Calculated properties

We ran ωB97X-D3(BJ) on gaseous TiCl3(OAc) (name: (acetato)trichlorotitanium) and found that its minimum Cl-Ti-O angle is 89 deg, its widest angle at titanium between Ti–Cl and Ti–O bonds is 153 deg and its angle between two Ti–O bonds is 63 deg.